When Cu_Si at the (112)[1-10] symmetric tilt grain boundary in C11b MoSi2 (substituting on the most compressed Si site, one solute atom per 0.82 nm²) is calculated with DFT (r2SCAN) (remark: not checked against measurements), the segregation energy from a substitutional site in bulk MoSi2 (negative if bound) is -0.30 eV.
We ran DFT (PBEsol) on molybdenum on Si sites in the tetragonal MoSi2(110) / Ta-terminated WC-type TaN(0001) coincidence interface (one antisite atom per 0.71 nm², matched at 4:9 surface cells, rotated by 0.1°, TaN strained by 2.8% and 2.5%) (remark: not checked against measurements; an idealized interface, with no sites tried inside the TaN) and found that its segregation energy from a substitutional site in bulk MoSi2 (negative if bound) (most stable site) is -2.89 eV.
When Mo substituting for Si at the coincidence interface of tetragonal MoSi2(110) with TiN(001) (substituting for Si 0.5 Å from the interface plane, one antisite atom per 1.06 nm², matched at 6:12 surface cells, rotated by 1.7°, TiN strained by 2.7% and -3.8%) is calculated with DFT (r2SCAN) (remark: not checked against measurements; an idealized interface, with no sites tried inside the TiN), the segregation energy from a substitutional site in bulk MoSi2 (negative if bound) is -2.79 eV.
When S substituting for Si at the coincidence interface of tetragonal MoSi2(110) with β-Si3N4(0001) (one solute atom per 0.53 nm², matched at 3:1 surface cells, rotated by 29.9°, Si3N4 strained by 3.1% and 2.8%) is calculated with RPBE (remark: not checked against measurements; an idealized interface, with no sites tried inside the Si3N4), the segregation energy from a substitutional site in bulk MoSi2 (negative if bound) (most stable site) is -1.98 eV.
When B substituting for Si at the coincidence interface of tetragonal MoSi2(110) with Si-terminated 3C-SiC(111) (one solute atom per 0.71 nm², matched at 4:9 surface cells, rotated by 0.1°, SiC strained by -2% and -2.3%) is calculated with RPBE (remark: not checked against measurements; an idealized interface, with no sites tried inside the SiC; the solute relaxes over 1 Å off that site), the segregation energy from a substitutional site in bulk MoSi2 (negative if bound) (most stable site) is -0.32 eV.
We ran DFT (r2SCAN) on Cl substituting for Mo at the coincidence interface of tetragonal MoSi2(110) with Ti(0001) (substituting for Mo 0.2 Å from the interface plane, one solute atom per 0.71 nm², matched at 4:9 surface cells, rotated by 0.1°, Ti strained by 2.8% and 2.5%) (remark: not checked against measurements; an idealized interface, with no sites tried inside the Ti; the solute relaxes over 1 Å off that site) and found that its segregation energy from a substitutional site in bulk MoSi2 (negative if bound) is -3.53 eV.